DFT results

At the WC level, Hf substituting for Ti (HfTi) in cubic Ti6Pt7Al16 (Fm-3m, cubic) (1 in every 6 substituted) shows a DOS within ~0.4 eV of EF of 0.322 states/eV per atom.
According to HSEsol, the (100) surface of Sn2GeSi2 (C2/m) (10.4 Å film, hydrogen-capped) (remark: doubtful: this k-mesh is coarse for a metal) has a valence band maximum below the vacuum level of 4.4 eV.
At the hybrid DFT (HSE06) level, a 2D sheet of monoclinic PdTeO3 (P2_1/m, monoclinic) (2 layers thick) shows an electron effective mass of 1.22 m₀.
According to vdW-DF2, γ′-TaCo3 has a DOS within ~0.4 eV of EF of 1.165 states/eV per atom.